Crystal	System	Functional	Remark	log₁₀(p/bar) of the gas at 25 °C	log₁₀(p/bar) of the gas at 100 °C	log₁₀(p/bar) of the gas at 400 °C
additional O atom in a-Ti35Si22N43	mean over cells, most stable site half filled in equilibrium with ideal triplet O2 gas	PBEsol on rescaled r²SCAN geometries	not checked against measurements; a most stable site has a host atom moved to another place, and a lower one may have been missed; a site's energy may be too low, if the glass itself settled; a cell of the glass isn't fully settled; a learned potential made the glass	-135.1	-106.0	-54.6
additional O atom in a-WN	mean over cells, most stable site half filled in equilibrium with ideal triplet O2 gas	r2SCAN	not checked against measurements; a most stable site has a host atom moved to another place, and a lower one may have been missed; the glass itself settled at a site, which makes this unsure; a learned potential made the glass	-85.8	-66.6	-32.6
additional N atom in a-Ir45Ta55	mean over cells, most stable site half filled in equilibrium with ideal N2 gas	RPBE on rescaled r²SCAN geometries	not checked against measurements; a learned potential made the glass	-58.5	-44.9	-20.9